First-principles data

At the r2SCAN+rVV10 level, an In atom occupying an Al lattice site in Al1 C2 Nb2 W1 in P63mc, hexagonal (substitution level 1/8) shows a substitution energy of 0.53 eV.
According to DFT-PBEsol, C4 Cr1 Hf4 Ti1 in C2/m, monoclinic has a DOS near EF (about ±0.4 eV) of 0.601 states/eV per atom.
At the HISS level, As2 Au1 In1 in C2/m, monoclinic shows a DOS near EF (about ±0.4 eV) of 0.191 states/eV per atom.
According to DFT-r2SCAN, Mo1 Si8 Ta5 in Amm2, orthorhombic has a volume per atom of 14.9 Å^3/atom.